the gas-phase dissociation SiCl2(SMe)⁻ → SiCl(SMe) + Cl⁻ was studied in ωB97M-V//ωB97X-D3(BJ) (remark: not checked against measurements), where its E$_{diss}$ at 0 K equals 1.85 eV.